Calculated properties

Task: estimate the r²SCAN+rVV10 result for a surface Ru atom (bonded to 9 Ru, and to C of the adsorbate; 1.1 Å below the adsorbate-free surface's top heavy atom) beside intact adsorbed CF on Ru(0001), with a quarter layer of O in hcp hollows (2×2) (coverage 0.99 per nm²) (remark: at best metastable, as a reacted form is lower).
Answer: d_min(Ru–Ru) 2.61 Å, longest Ru–Ru bond length 2.75 Å and Ru–C bond length to the adsorbate 2.00 Å